Within rVV10, C₅H₄N₂O₃S₂ (space group P-1) (-3.6% (001) biaxial strain) is found to have an E(ε) − E(0) of 4.116 meV/atom and a mean in-plane stress σ∥ (positive = tensile) of -1.737 GPa.